DFT results

When a bilayer of WSSe (Se-W-S from the bottom) on WSSe (S-W-Se from the bottom) sliding from AbA BcB to AbA CaC stacking (under a vertical pressure of 8 GPa, sites lettered from the bottom, anions in capitals) is calculated with rev-vdW-DF2 (remark: not checked against measurements; sensitive to the choice of valence shells), the Frenkel-Kontorova shear soliton energy is 1.882 eV/nm, the Frenkel-Kontorova tensile soliton energy is 2.962 eV/nm and the tensile domain wall width (Frenkel-Kontorova model) is 3.34 nm.